Computed values

We ran PBEsol on HSE06 geometries on Ni on Mg's site in MgO in Fm-3m (charge +1, spin 1/2, about D4h symmetry, nucleus: Mg with 6 O at 2.07 to 2.31 Å, 4.25 Å from the atom with the most spin, mean of 4 alike) (remark: the isotropic part lacks core polarization) and found that its isotropic part of the ²⁵Mg hyperfine tensor is -0.47 MHz and its anisotropic ²⁵Mg hyperfine coupling constant b (A∥ = a + 2b) is -0.08 MHz.